Simulation summary

Crystal, Space group, Case, Theory, Remark, Static relative permittivity
ordered KSrAs₀.₅P₀.₅, "P-4m2, No. 115", in the K₂Ba₂AsP lattice, PBEsol, doubtful, 11.3